We ran r2SCAN meta-GGA on the (101̄1) surface of rhombohedral Ni₃Pt₄ [R3, rhombohedral] (Ni-terminated, with Pt, Pt, Pt, Ni and Pt beneath) and found that its electron work function is 4.87 eV.